First-principles data

## hexagonal Zr5GaSn3 [P63/mcm, No. 193], (10-10) slab, terminated by Sn over Zr
r2SCAN meta-GGA results
change in distance of the outermost Sn atoms from the slab midplane on relaxation: 0.03 angstrom

## monoclinic LiSr2Al(CN2)4 [C2/c, No. 15], (001) slab, terminated by half a layer of N over C, from the bulk band edges
HSE06 hybrid DFT results
electron affinity (EA): 1.37 eV

## orthorhombic SnO (tin(II) oxide) [Pca21, No. 29], (010) slab, terminated by Sn over O
r2SCAN+rVV10 results
calculated E_gap at the surface: 1.87 eV

## triclinic C20H31N8O11V3Zn2 [P1, No. 1], (010) slab, terminated by half a layer of H over N, from the bulk band edges
r2SCAN+rVV10 results
electron affinity (EA): 3.64 eV